DFT results

[DFT-r2SCAN] orthorhombic neptunium: theoretical density = 21.66 g cm⁻³, E_compound − E_competing phases = 0 meV per atom, cohesive energy = 4.36 eV per atom, density of states at the Fermi energy = 1.97 per eV per atom; vs measured: density = 20.45 g/cm³ (α, 293 K, X-ray), cohesive energy = 465 kJ/mol (0 K)
[DFT-r2SCAN] BO4ScSr in Pnma, #62: theoretical density = 3.93 g cm⁻³, E_compound − E_competing phases = 31 meV per atom, cohesive energy = 6.65 eV per atom
[r2SCAN+rVV10] N2NaTa in Fd-3m, #227: G = 145 GPa, tensile modulus = 345 GPa
[r2SCAN, without spin-orbit coupling, over all directions] Y3In5O12 in Ia-3d: electron band mass = 0.32 m_0
[Boltzmann equation in the hybrid HSE06, with K's mass set to 7] Fe4K2O7 in P-31m, #162, temperature: 300, mass of: K, mass: 7.0 (remark: without scattering by spins): average κ_L at 300 K (HSE06 BTE, one element's mass modified) = 5.17 W m-1 K-1, phonon thermal conductivity κ_ph in the best heat-conducting direction at 300 K from HSE06 Boltzmann transport, with the mass of one atomic species altered = 5.67 W m-1 K-1, lattice thermal conductivity along the least conductive direction at 300 K (BTE, HSE06, atomic mass of one element changed) = 4.16 W m-1 K-1, κ_L,max/κ_L,min at 300 K (HSE06 phonon BTE, mass of one element altered) = 1.36, HSE06-BTE mean phonon thermal conductivity κ_ph at 300 K with no isotope disorder and the mass of one element substituted = 5.17 W m-1 K-1, a-axis phonon thermal conductivity κ_ph at T = 300 K from HSE06 Boltzmann transport with one element's mass artificially changed = 5.67 W m-1 K-1
[DFT-r2SCAN] Er2GeSi2 in Immm, (011) surface (remark: perhaps lowered by a distortion): surface energy per unit area = 0.92 J m-2
[DFT-HSE06] As24O41V2 in P222, #16: theoretical electronic band gap = 3.27 eV
[r2SCAN with the gap of HSE06, with independent particles] Ag2In2S5Zn in Cm, #8: highest principal refractive index n_max (λ → ∞) = 2.48, Wemple–DiDomenico oscillator energy = 4.8 eV
[DFT-r2SCAN] MgNa2O4Si in Pc, #7, (1 0 -2) slab: surface energy per unit area = 1.02 J m-2
[DFT-r2SCAN] LiMg6 in P63/m, #176: magnetic moment = 0.00 Bohr magnetons per atom
[DFT-r2SCAN] In2Ga3 in R-3m: magnetic moment = 0.00 Bohr magnetons per atom
[DFT-r2SCAN] ordered Mg0.5Hg0.5GeP2 in I-4, #82, (1 2 1) slab: surface energy per unit area = 0.75 J m-2
[DFT-r2SCAN] alpha-quartz beryllium fluoride: theoretical density = 2.40 g cm⁻³, E_compound − E_competing phases = -1910 meV per atom, cohesive energy = 5.33 eV per atom; vs measured: BeF2 (amorphous, glass): density = 1.99 g/cm³; BeF2 (β-cristobalite, Fd-3m): cohesive energy = 359.4 kcal/mol
[DFT-HSE06] GePtTe in P213, #198: phonon thermal conductivity along a at 300 K from the BTE with HSE06 force constants = 17.99 W m-1 K-1, lattice thermal conductivity κ_b at 300 K from HSE06 BTE calculations = 17.99 W m-1 K-1, HSE06 lattice thermal conductivity κ_lat in the c direction at 300 K from the phonon Boltzmann equation = 17.99 W m-1 K-1, mean free path above which phonons carry half of the heat at 300 K (Boltzmann transport, HSE06) = 116.0 nm, κ_L,avg (300 K, isotopically pure, BTE, HSE06) = 18.52 W m-1 K-1, Γ_4ph/Γ_total of heat-carrying modes (300 K, BTE, HSE06) = 2.6 %
[DFT-r2SCAN] AlGe3Ni4 in Cm, #8: compression modulus = 155 GPa
[Boltzmann equation in the hybrid HSE06+D3] alpha-tin monoxide in P4/nmm, #129, temperature: 300: average phonon linewidth as a percentage of frequency at 300 K from a BTE calculation at the HSE06 level = 4.07 %, fractional contribution of the wave-like channel to κ_ph at T = 300 K (BTE, HSE06 force constants) = 2.62 %